Computed values

* H8Ni3P2O12 in P21/c: PBEsol (remark: doubtful) hole effective mass (harmonic mean over directions) 7.948 m_0
* orthorhombic NbBiO<sub>4</sub> in No. 36, ε = +2% along [100], all other strain components zero: r²SCAN hole effective mass (harmonic mean over directions) 1.451 m_0, strain energy per atom 5.334 meV per atom, uniaxial stress (tension positive) 6.486 GPa
* triclinic C<sub>26</sub>H<sub>26</sub>Cl<sub>2</sub>N<sub>2</sub>S<sub>3</sub> in No. 2: rVV10 (remark: doubtful) hole effective mass (harmonic mean over directions) 6.279 m_0
* rhombohedral Lu<sub>2</sub>S<sub>3</sub> in No. 166, ε<sub>biax</sub> = +2% in the (0001) plane, all other strains zero: MS1 hole effective mass (harmonic mean over directions) 0.920 m_0
* rhombohedral TiPbZnMgO<sub>6</sub> in No. 146, with the lattice vectors of MgZnPbMnO<sub>6</sub>: r²SCAN (remark: doubtful) hole effective mass (harmonic mean over directions) 1.903 m_0
* triclinic C<sub>10</sub>H<sub>18</sub>Br<sub>2</sub>N<sub>4</sub>S<sub>2</sub>Sn in No. 2, uniaxially strained by -2.4% along [010]: optB88-vdW (remark: doubtful: the cells may differ in a second way, such as a distortion that only some of them made, so their differences needn't come from the stated change) hole effective mass (harmonic mean over directions) 4.479 m_0
* triclinic InC<sub>4</sub>O<sub>2</sub>F<sub>2</sub> in No. 2: PBEsol (remark: doubtful) hole effective mass (harmonic mean over directions) 1.067 m_0
* cubic PbNiLuLi in No. 216: PBEsol hole effective mass (harmonic mean over directions) 0.241 m_0
* wurtzite LiBr, P = 1.5 GPa: PBEsol hole effective mass (harmonic mean over directions) 0.971 m_0
* tetragonal ZrCdN<sub>2</sub> in No. 141: mBEEF hole effective mass (harmonic mean over directions) 0.595 m_0
* Sn3HfO8 in C222, on the lattice of Sn3GeO8: SG4 hole effective mass (harmonic mean over directions) 2.191 m_0
* rhombohedral ScNaTe<sub>2</sub> in No. 166: r²SCAN hole effective mass (harmonic mean over directions) 0.305 m_0
* triclinic C<sub>6</sub>H<sub>4</sub>F<sub>4</sub>Cl<sub>2</sub>N<sub>2</sub> in No. 2: LDA (remark: doubtful) hole effective mass (harmonic mean over directions) 2.358 m_0
* CF5NS2 in P-1, +1% biaxial strain in the (100) plane: rev-vdW-DF2 (remark: doubtful) hole effective mass (harmonic mean over directions) 6.302 m_0
* CS2 in Pbcn, at 6 GPa: SG4 hole effective mass (harmonic mean over directions) 0.632 m_0
* orthorhombic Ca<sub>3</sub>PSb in No. 59: GLLB-SC hole effective mass (harmonic mean over directions) 0.507 m_0